r2SCAN meta-GGA gives the (001) face of MnB (I4₁/amd) a work function of 3.67 eV.

r2SCAN meta-GGA predicts that the (101) face of TiRhAs (Pnma) has a work function of 3.93 eV.

r2SCAN meta-GGA predicts that the (100) face of HoNi₄Al (Cmmm) (no spin) has a work function of 3.97 eV.

r2SCAN meta-GGA gives the (001) face of NaTa₂C₂F (P4/nmm) a work function of 1.71 eV.